Simulation summary

r²SCAN on HSE06 geometries gives Zn on Ga's site next to a vacancy of P in zinc-blende GaP (F-43m) (charge +1, spin 1/2, about C3v symmetry, nucleus: Ga with 3 P at 2.32 Å, with the most spin, mean of 3 alike) (remark: this charge is never the stable one; the isotropic part lacks core polarization; in a test radical the isotropic part was over 25% off the all-electron value) an isotropic hyperfine parameter a(⁶⁹Ga) of 129 MHz and a ⁶⁹Ga anisotropic hyperfine parameter b (A∥ = a + 2b) of 37.8 MHz. HSE06 on r²SCAN geometries gives an In atom (bonded to 5 O at 2.02 to 2.24 Å) in amorphous mixed oxide of indium, gallium and zinc in the atomic proportions 10:1:1 (quenched, defect-free, sample ID 7) (remark: such values missed their lab check, which had only other elements; a learned potential made the glass) a ¹¹⁵In quadrupolar coupling constant C_Q of -237 MHz. GGA-PBEsol gives the band of the S-C stretch of CH2 bonded to C and S (one mode per cell) at the reacting site after the step EtSH → SEt* + H* (EtSH dissociates at a bond to H) on bare Co(0001) (0.8 nm² cell) (remark: the product may have lower forms) a mean internuclear distance r of the bonds taking part in the stretch of 1.836 angstrom. ωB97M-V/SMD//B3LYP-D4 predicts that the first intermediate in solution-phase (aqueous) Si-N bond cleavage of Si(NH2)2(OH)-N(SiH3)2, a Si₃N₄ cluster model, by H3PO4 together with H3O⁺ (3 further explicit waters, etchant at 1 mol/L, its parts already together, associative path; at this point: adduct) has a Si(central)–N(leaving) Wiberg index of 0.69, a charge of the central Si in Knizia's intrinsic atomic orbital scheme of 1.76 e and a leaving-nitrogen IAO charge of -1.34 e. r²SCAN predicts that a Ga atom (bonded to 4 O at 1.84 to 1.86 Å) in amorphous gallium zinc oxide with an atomic Ga:Zn ratio of 1:5 (quenched, defect-free, sample ID 3) (remark: such values missed their lab check; a learned potential made the glass) has a nuclear quadrupole coupling constant C_Q of ⁷¹Ga of 13.6 MHz and an asymmetry parameter of the nuclear quadrupole interaction of 0.88. RPBE gives P substituting for Mo at the coincidence interface of tetragonal MoSi2(110) with Si-terminated 3C-SiC(111) (A = 0.71 nm² per solute, coincidence lattice of 4:9 surface meshes, azimuthal rotation 0.1°, SiC strained by -2% and -2.3%) (remark: not checked against measurements; an idealized interface, with no sites tried inside the SiC) a minimum segregation energy over all sites, relative to a substitutional site in bulk MoSi2 (negative if bound) of -2.97 eV. r²SCAN+rVV10 predicts that the clean GaAs(110) surface after uptake of 5.9 H atoms/nm² (surface unit cell of 1.35 nm²) has an average Bader charge, before surface modification, on surface As atoms that receive 1 added H of -0.63 e, a mean Bader charge of surface As bonded to 1 added H, after modification of -0.32 e, a d_bb(As–Ga), mean over intact back bonds, before modification, surface As bonded to 1 added H of 2.435 angstrom and a mean As–Ga back-bond length after modification, intact back bonds of surface As bonded to 1 added H of 2.457 angstrom. r²SCAN+rVV10 gives an anatase-based superlattice with TiO2 and ZrO2 layers parallel to the (001) plane (alternating blocks of 5 and 1 cation layers, unstressed cell, SG C2) (remark: not checked against measurements) a fractional contribution of oxygen to the valence band edge of 0.97 and a fraction of Ti character at the bottom of the conduction band of 0.98. HSE06 (partly with r²SCAN force constants) + T-matrix and Boltzmann transport gives P incorporated on the Si sublattice in beta-trisilicon tetranitride (defect charge -3, off-center P resembling an interstitial next to a vacancy, scattering by free carriers excluded, 1e20 defects per cm³, mean over crystal directions) (remark: the same calculation in r2SCAN missed its lab check on dopants that give free carriers; the defect's scattering is probably a little low; may not be converged in the phonon mesh; this method makes the pure crystal's conductivity far too high; a defect's relative effect may be much too large) a decrease in the lattice contribution to the thermal conductivity at 300 K of 59 %. PBEsol on r²SCAN+rVV10 geometries predicts that a free-standing ZrO2 slab (parent phase: polar orthorhombic Pca21, orientation: (111), cation layers: 6) (polar axis c, with 1 × (OH⁻ added on the positive face and H⁺ added on the negative face), doped with 1 La for Zr and 1 interstitial H per 46 Å² cell, dopants in the middle layers) (remark: not checked against measurements) has a solution energy with chemical potentials set by H2O, hexagonal La2O3 and monoclinic ZrO2 of 0.252 eV per La. HSE gives m-phase Hf0.5Zr0.5O2 (P21/c) containing lanthanum at 12.5% and molybdenum at 6.25% of all cations (fully relaxed, single Hf13Zr13La4Mo2O64 SQS) (remark: not checked against measurements; the monoclinic phase is strongly distorted) a mean high-frequency relative permittivity of 4.44. harmonic transition-state theory on r²SCAN+rVV10//rev-vdW-DF2 gives Al(CH3CH(CH2)CH3)2(Cp)* → Al(CH3CH(CH2)CH3)(Cp)* + CH3CH(CH2)CH3* on the Al/Co-terminated CoAl(110) surface (remark: the same calculation in rev-vdW-DF2 missed its lab check on barriers; an adsorbate's ring lies on the surface, and has nearly left its metal; the slab's lower magnetic state isn't used) a log10 of the forward rate constant in s⁻¹ at 200 °C of 8.4, a log10 of the forward rate constant in s⁻¹ at 300 °C of 9.2 and a log10 of the forward rate constant in s⁻¹ at 400 °C of 9.7. LAK on r²SCAN geometries predicts that an In atom (neighbours O at 2.07, 2.15, 2.19, 2.19, 2.20 and 2.48 Å; nearest metal Zn at 2.91 Å; 5.59 Å from the defect) at an O vacancy with one H 2.7 Å away (charge 0; as H on metal; the missing O was bonded to 2 In and 2 Zn; the metals nearest to the vacant site are In at 2.0 Å, Zn at 2.0 Å, In at 2.2 Å, Zn at 2.7 Å and Ga at 3.6 Å) in amorphous mixed oxide of indium, gallium and zinc in the atomic proportions 5:1:6 (remark: not checked against measurements; a learned potential made the glass; the isotropic part lacks core polarization; this form is never the stable one in HSE06) has an isotropic hyperfine parameter a for In-115 of 41.3 MHz, a smallest-magnitude principal value of the ¹¹⁵In hyperfine tensor of 38.0 MHz, a ¹¹⁵In hyperfine interaction along the principal axis of second-strongest coupling of 38.3 MHz and a largest-magnitude principal value of the ¹¹⁵In hyperfine tensor of 47.7 MHz. GGA-PBEsol predicts that the band of the Si-O stretch of O bonded to Mg and Si (the higher in wavenumber of 2 such; one mode per cell) at the reacting site before the step Mg-O-H* + Hf(NMe2)4 → Mg-O-Hf(NMe2)3* + HNMe2 (earlier: MgCp2 binds at O-H and loses Cp as CpH, then H2O replaces the grafted group's Cp with OH, releasing CpH) on α-cristobalite SiO2(101) with 4.9 single silanols per nm² (1.6 nm² cell) (remark: not checked against measurements; other bonds also changed, which the equation doesn't show; rough, from few k-points) has an in-plane infrared intensity I_x + I_y per cell of 120 km/mol. PBE0-D3(BJ)//ωB97X-D3(BJ) gives the silyl-transfer reaction WO2Cl2 + SiH2Cl2 → WO2(SiHCl2)Cl + HCl in the gas phase (remark: not checked against measurements) an activation enthalpy at 298 K relative to the separated reactants on the singlet surface of 154.0 kJ mol⁻¹. HSE predicts that F on O's site next to In on Hf's site in monoclinic HfO2 (P21/c) (charge +1, spin 1/2, on the O site with 3 Hf at a mean 2.08 Å, about C1 symmetry, nucleus: F with 2 Hf at 2.13 to 2.15 Å and 1 In at 2.38 Å, part of the defect, 2.8 Å from the atom with the most spin) (remark: in a test radical the isotropic part was over 25% off the all-electron value) has a ¹⁹F principal hyperfine coupling constant (smallest in magnitude) of 5.79 MHz, a principal value of A(¹⁹F) with the second-largest magnitude of -6.14 MHz, a ¹⁹F principal hyperfine coupling constant (largest in magnitude) of -6.73 MHz and a core-polarization contribution to the isotropic ¹⁹F hyperfine constant of -0.77 MHz.